Computed values

r2SCAN run on Al4ZnZr5 (P4/mmm, #123) finished: ε_2 at 0.5 eV excluding the intraband (Drude) term = 50, ε_2 at 0.75 eV excluding the intraband (Drude) term = 33, ε_2 at 1 eV excluding the intraband (Drude) term = 27, ε_2 at 1.25 eV excluding the intraband (Drude) term = 21, ε_2 at 1.5 eV excluding the intraband (Drude) term = 17, ε_2 at 2 eV excluding the intraband (Drude) term = 16
r2SCAN run on CdNi4Zr (F-43m, #216) finished: ε_2 at 3 eV excluding the intraband (Drude) term = 16, ε_2 at 5 eV excluding the intraband (Drude) term = 8.4
r2SCAN run on ZrFe4Zn (F-43m) finished: ε_2 at 0.5 eV excluding the intraband (Drude) term = 72, ε_2 at 0.75 eV excluding the intraband (Drude) term = 69, ε_2 at 1 eV excluding the intraband (Drude) term = 51, ε_2 at 1.25 eV excluding the intraband (Drude) term = 37, ε_2 at 1.5 eV excluding the intraband (Drude) term = 30, ε_2 at 2 eV excluding the intraband (Drude) term = 21
r2SCAN run on dihafnium nitride (P42/mnm, #136) finished: ε_2 at 0.5 eV excluding the intraband (Drude) term = 17, ε_2 at 0.75 eV excluding the intraband (Drude) term = 20, ε_2 at 1 eV excluding the intraband (Drude) term = 23, ε_2 at 1.25 eV excluding the intraband (Drude) term = 21, ε_2 at 1.5 eV excluding the intraband (Drude) term = 16, ε_2 at 2 eV excluding the intraband (Drude) term = 12
r2SCAN run on AlCu14Si (Amm2, #38) finished: ε_2 at 3 eV excluding the intraband (Drude) term = 7.4, ε_2 at 5 eV excluding the intraband (Drude) term = 6.6
r2SCAN run on Au2PdSr (R-3m, #166) finished: ε_2 at 0.5 eV excluding the intraband (Drude) term = 80, ε_2 at 0.75 eV excluding the intraband (Drude) term = 56, ε_2 at 1 eV excluding the intraband (Drude) term = 29, ε_2 at 1.25 eV excluding the intraband (Drude) term = 21, ε_2 at 1.5 eV excluding the intraband (Drude) term = 17, ε_2 at 2 eV excluding the intraband (Drude) term = 13
r2SCAN run on CEu2GeIr2 (Immm, #71) finished: ε_2 at 3 eV excluding the intraband (Drude) term = 7.1, ε_2 at 5 eV excluding the intraband (Drude) term = 5.5
r2SCAN run on Rh6RuZn (P4/mmm, #123) finished: ε_2 at 0.5 eV excluding the intraband (Drude) term = 139, ε_2 at 0.75 eV excluding the intraband (Drude) term = 108, ε_2 at 1 eV excluding the intraband (Drude) term = 94, ε_2 at 1.25 eV excluding the intraband (Drude) term = 105, ε_2 at 1.5 eV excluding the intraband (Drude) term = 69, ε_2 at 2 eV excluding the intraband (Drude) term = 35
r2SCAN run on NbPd8Ti2 (C2/m, #12) finished: ε_2 at 0.5 eV excluding the intraband (Drude) term = 53, ε_2 at 0.75 eV excluding the intraband (Drude) term = 50, ε_2 at 1 eV excluding the intraband (Drude) term = 35, ε_2 at 1.25 eV excluding the intraband (Drude) term = 31, ε_2 at 1.5 eV excluding the intraband (Drude) term = 29, ε_2 at 2 eV excluding the intraband (Drude) term = 31
r2SCAN run on BiO6Pd3 (Cmmm, #65) finished: ε_2 at 0.5 eV excluding the intraband (Drude) term = 21, ε_2 at 0.75 eV excluding the intraband (Drude) term = 14, ε_2 at 1 eV excluding the intraband (Drude) term = 10, ε_2 at 1.25 eV excluding the intraband (Drude) term = 5.1, ε_2 at 1.5 eV excluding the intraband (Drude) term = 3.3, ε_2 at 2 eV excluding the intraband (Drude) term = 9.6
r2SCAN run on AgSr2Zn (Fm-3m, #225) finished: ε_2 at 0.5 eV excluding the intraband (Drude) term = 41, ε_2 at 0.75 eV excluding the intraband (Drude) term = 21, ε_2 at 1 eV excluding the intraband (Drude) term = 8.7, ε_2 at 1.25 eV excluding the intraband (Drude) term = 5.4, ε_2 at 1.5 eV excluding the intraband (Drude) term = 4.7, ε_2 at 2 eV excluding the intraband (Drude) term = 4.4
r2SCAN run on LaPdGaGe2 (I-4m2) finished: ε_2 at 0.5 eV excluding the intraband (Drude) term = 68, ε_2 at 0.75 eV excluding the intraband (Drude) term = 47, ε_2 at 1 eV excluding the intraband (Drude) term = 49, ε_2 at 1.25 eV excluding the intraband (Drude) term = 37, ε_2 at 1.5 eV excluding the intraband (Drude) term = 26, ε_2 at 2 eV excluding the intraband (Drude) term = 22